Computed values

When CaAl2Si2 (P-3m1) (face: (0 0 1)) is calculated with DFT (r2SCAN), the surface energy of the lowest termination of (001) is 0.90 J/m² and the work function of the lowest termination of (001) is 4.36 eV.